Computed values

formula & space group & case & method & remark & result \\
\hline
SnGe3O8 & C2/m & - & mBJ & - & theoretical minimum vertical band gap 3.125 eV \\
KInP2S7 & No. 5 & -2.25% biaxial strain in (001), no Poisson relaxation & HSE06@PBE & - & theoretical minimum vertical band gap 3.056 eV \\
ordered HgTe0.5S0.5 & No. 115 & - & PET-OMAD-S (machine-learned potential) & without LO-TO splitting & highest phonon wavenumber at q = 0 (without LO–TO splitting) 208 cm-1 \\
tantalum nitride & No. 186 & - & LAK & - & density of states within about 0.2 eV of the Fermi energy 0.146 states/eV per atom \\